| crystal | functional | remark | migration activation energy E_m of the O interstitial along [-111] [eV] | migration activation energy E_m of the O interstitial along [1-45] [eV] |
|---|---|---|---|---|
| grain boundary diffusion of O along the Σ7 (321)[-111] symmetric tilt boundary in fcc Au | r²SCAN | this method missed its lab check | 0.29 | 0.43 |